Computed values

- Be<sub>3</sub>CoS<sub>4</sub> [No. 121], temperature: 300: Boltzmann equation in the hybrid HSE06 mean width of the phonons, as a share of their frequency, at 300 K by the Boltzmann equation in HSE06 0.38 %, share of the lattice thermal conductivity that is tunnelling between modes at 300 K by the Boltzmann equation in HSE06 0.28 %